According to DFT-r2SCAN, a neutral silver vacancy defect in monoclinic Pd₅Ag₂Bi (C2/m, monoclinic) (32-atom cell, μi = μi(pure element)) has a formation energy E_f of 1.38 eV.
At the HSEsol level, La3Ag2Al7 (R-3m) shows a density of states N(E) averaged over approximately EF ± 0.4 eV of 0.333 states/eV per atom.
At the DFT-r2SCAN level, a cadmium atom occupying a copper lattice site (next to 8 Al and 4 Pt) in tetragonal Pt₃Cu₂Al₃ (P4mm, tetragonal) (sublattice concentration 1/8) shows a density of states N(E) averaged over approximately EF ± 0.4 eV of 0.352 states/eV per atom.
At the DFT-r2SCAN level, the (001) surface of tetragonal VW₂ (I4/mmm, tetragonal) (9.2 Å thick layer) shows an E_surf of 4.55 J/m².
According to r²SCAN+D3(BJ)-ATM+SOC, a lithium atom occupying a magnesium lattice site in cubic Ca₄MgAu (F-43m, cubic) (sublattice concentration 1/4) has a substitution energy E_sub of 0.21 eV.
According to DFT (LDA), the (110) surface of MgZr3Ti2 (P4/mmm) (6.4 Å film) (remark: doubtful: it includes the strain energy of another functional's geometry) has an E_surf of 1.81 J/m².
At the HSE12s level, the (10-10) surface of hexagonal WRu₅ (P-62m, hexagonal) (4.1 Å thick layer) (remark: doubtful: it includes the strain energy of another functional's geometry) shows an E_surf of 3.34 J/m².
According to r²SCAN+SOC, a chlorine atom occupying a sulfur lattice site in monoclinic Ga₂SSeTe (Cm, monoclinic) (sublattice concentration 1/6) has a substitution energy E_sub of 0.94 eV.